Simulation summary

Calculations on tetragonal FeCuAl (space group No. 129) with PBEsol yield a net magnetization of 0.6 Bohr magnetons per atom. Calculations on a cadmium dopant on a tin site (Cd_Sn) (4-fold site) in tetragonal Ba2Pd4Sn3Bi (space group No. 115) (on 1 of 9 sublattice sites) with BEEF-vdW (remark: doubtful: it includes the strain energy of another functional's geometry) yield a ΔE_sub of 0.3 eV.